LDA run on CdSnZn (#186) finished: ΔE_f = 0.13 eV/atom
HSE12s run on ScZr4Tl (Cmmm) finished: calculated energy band gap = 0.00 eV